DFT results

Within HSEsol, the RbCsSb₂S₄(100) surface (C2) (t_film = 19.7 Å) is found to have a theoretical smallest direct gap of 2.545 eV.
Within PBEsol, a (10-10) film of Na3Ba3AsSb2 (about 7 Å thick (on the ordered crystal's own axes), with Ca for the outermost Ba) is found to have a theoretical smallest direct gap of 0.200 eV.